With RPBE//rev-vdW-DF2, we obtain for the reaction SiH2Cl2* → SiH2Cl* + Cl* on Si-terminated C54-TiSi2(111) precovered with 3.9 (Cp) per nm² (1.82 nm² cell) (remark: the layer has a lower arrangement that the search missed; the barrier may be too high, as the path starts above the reactants' lowest state; only an estimate, as no saddle converged; further bonds break past the saddle) a transition-state energy relative to the gas-phase reactant of 1.64 eV.
Calculations on Pca2₁ ZrO2:C (3.12% anion-site substitution, 3.12% of O sites vacant for charge compensation) (stress-free, Zr32C2O60 cell, single domain, axis 1 the long one and 3 along the polarization as counted from fluorite) with DFT (LDA) (remark: not checked against measurements) yield an elastic stiffness constant C11 of 371 GPa, an elastic stiffness constant C22 of 406 GPa, an elastic stiffness constant C33 of 400 GPa, an elastic stiffness constant C23 of 145 GPa, an elastic stiffness constant C13 of 130 GPa and an elastic stiffness constant C12 of 159 GPa.
With r2SCAN+rVV10//rev-vdW-DF2, we obtain for the reaction CoCp2(g) + 1/3 (CH3)2NNH2(g) → Co(s) + 2 CpH(g) + 2/3 HCN(g) (remark: this method missed its lab check, putting depositions too far uphill) an electronic contribution to the reaction energy of 0.87 eV, a Gibbs free energy of reaction at 200 °C and 1 bar partial pressure of each gas of -0.25 eV, a Gibbs free energy of reaction at 300 °C and 1 bar partial pressure of each gas of -0.46 eV and a Gibbs free energy of reaction at 400 °C and 1 bar partial pressure of each gas of -0.67 eV.
Calculations on the reaction O(surface) + Br2(g) → 2 Br(surface) + 1/2 O2(g) on previously bare (111) facet of bixbyite-phase Y2O3 on which O atoms at an areal density of 0.5 nm⁻² have each been replaced with 2 Br (1.94 nm² cell) with RPBE//r2SCAN+rVV10 (remark: not checked against measurements) yield an average ΔE of reaction over the coverage range from zero to the present coverage of -1.58 eV.
With r2SCAN ΔSCF on r2SCAN+rVV10 geometries, we obtain for a C atom (in C2H5OSb; bonded to 2 H, O and C) of the adsorbed product of the step O-H* + O-Sb(OEt)2* → (O)2Sb(OEt)* + EtOH (earlier: Sb(OEt)3 binds at O-H and loses OEt as EtOH) on amorphous SiO2 with 4.1 OH groups/nm² (coverage 0.69 per nm²) (remark: not checked against measurements; one small patch, and a learned potential made the glass; the surface is metastable, as it has a lower form; the product may have lower forms; less sure, as electrons probably drifted into a level that the hole pulls down) a core-level C 1s binding-energy shift (relative to C bonded to 2 H, O and C in gaseous Sb(OEt)3) of -0.08 eV and a final-state (screening) part of the C 1s shift (relative to C bonded to 2 H, O and C in gaseous Sb(OEt)3) of -0.48 eV.
Calculations on a single Ga adatom on Ru(10-10) with r2SCAN+rVV10 (remark: this method missed its lab check on barriers; the program warned about an electronic state; the slab's magnetism may be an artefact) yield a lowest hopping diffusion barrier of 0.412 eV.
With ωB97M-V//ωB97X-D3(BJ) (ωB97X-V for some structures), we obtain for the gas-phase ligand exchange ReCl5 + SiH2I2 → ReCl4I + SiH2ClI an Eckart tunnelling correction κ for the highest-energy TS at 100 °C of 1, an Eckart tunnelling correction κ for the highest-energy TS at 200 °C of 1, an Eckart tunnelling correction κ for the highest-energy TS at 300 °C of 1 and an Eckart tunnelling correction κ for the highest-energy TS at 400 °C of 1.
With collision theory for hard spheres 5 Å across, we obtain for Hf(N(CH3)2)4 + OH → Hf(CH3NCH2)(N(CH3)2)3 + H2O in the gas phase (remark: not checked against measurements; no saddle was found, and the real rate may be far lower; the pair may be trapped as a complex) a log10 of an upper limit on the rate constant (cm³ molecule⁻¹ s⁻¹) at 100 °C in the high-pressure limit of -9.3, a log10 of an upper limit on the rate constant (cm³ molecule⁻¹ s⁻¹) at 200 °C in the high-pressure limit of -9.2, a log10 of an upper limit on the rate constant (cm³ molecule⁻¹ s⁻¹) at 300 °C in the high-pressure limit of -9.2 and a log10 of an upper limit on the rate constant (cm³ molecule⁻¹ s⁻¹) at 400 °C in the high-pressure limit of -9.1.
With r2SCAN+rVV10, we obtain for initially bare (111)-oriented Cu2O after a surface uptake of 14.5 × 10¹⁴ HCl/cm² (1.24 nm² cell) (remark: a rebuilt layer, which a real surface needn't reach) an average Bader charge before modification on lifted surface O bonded to 2 added H of -1.09 e and a Bader charge after modification (mean), lifted surface O bonded to 2 added H of -1.21 e.
With r2SCAN with HSE06 band edges, we obtain for Er(Ga) in Al3GaP4 (P-43m, cubic) (an ordered alloy) an only stable charge state of 0.00 e.
With HSE06 on r2SCAN geometries, we obtain for a Ga atom (bonded to 4 O at 1.81 to 1.88 Å) in amorphous InGaZnO_x (In/Ga/Zn molar ratio 1/4/1) (defect-free, quenched sample 8) (remark: such values missed their lab check; a learned potential made the glass) a gallium-71 quadrupolar coupling C_Q of 17.1 MHz.
Calculations on In(Bi) in Aurivillius-phase strontium bismuth tantalate (Cmc21, orthorhombic) with DD-RSH-CAM (remark: a lower state may be missing) yield a transition level (0/-2) above Ev of 3.86 eV and a transition level (0/-2) below Ec of 0.57 eV.
With DFT-PBEsol, we obtain for the band of the N-H stretch of hydrogen-bonded NH2 bonded to Al (one mode per cell) at the reacting site before the step N-H* + N-Hf(NH2)3* → (N)2Hf(NH2)2* + NH3 (earlier: HfCl4 binds at N-H and loses Cl as HCl, then NH3 replaces the grafted group's Cl with NH2, releasing HCl (three times)) on AlN(10-10) with all Al on-top sites singly occupied by NH2 and all N on-top sites by H (0.9 nm² cell) (remark: not checked against measurements; another conformer than in r2SCAN+rVV10) an infrared intensity per cell for polarization perpendicular to the surface of 12 km/mol.
With DFT-HSE06, we obtain for the (Ca(Al) + Si(Al)) complex in α-alumina (charge +2, spin 1, about C1 symmetry, nucleus: O with 3 Al at 1.86 to 1.94 Å, 1 O at 2.13 Å and 1 Ca at 2.14 Å, 5.82 Å from the atom with the most spin) a smallest-magnitude principal value of the ¹⁷O hyperfine tensor of 1.80 MHz, an intermediate-magnitude principal value of the ¹⁷O hyperfine tensor of 1.98 MHz, a ¹⁷O A-tensor eigenvalue of largest magnitude of -106 MHz and a core-polarization contribution to the ¹⁷O isotropic hyperfine coupling constant of 29.9 MHz.
Calculations on Rh(Si) in Ti5Si3 (pentatitanium trisilicide) (P63/mcm, hexagonal) with DFT-r2SCAN (remark: not checked against measurements) yield a heat of solution of rhodium (references: bulk Rh and bulk Si) of 1.22 eV.
Calculations on the reaction AsH2C(CH3)3(g) + Cl* → AsHC(CH3)3* + HCl(g) (exchange with a surface group; the molecule's H atom bonds to the surface group's Cl atom, and the rest of the molecule stays on the surface) at a surface In atom on otherwise clean InP(001)-2×4 with mixed dimers (a neighbouring P bears H, 2.77 nm² cell) with transition-state theory on rev-vdW-DF2//r2SCAN+rVV10 (remark: not checked against measurements; a higher saddle may lie on the way; the barrier may be largely the molecule's release from another site; the products lie above the transition state) yield a log10 surface reaction rate constant (s⁻¹, from the adsorbed state, 400 °C) of 1.3, a log10 surface reaction rate constant (s⁻¹, from the adsorbed state, 550 °C) of 3.3 and a log10 surface reaction rate constant (s⁻¹, from the adsorbed state, 700 °C) of 4.7.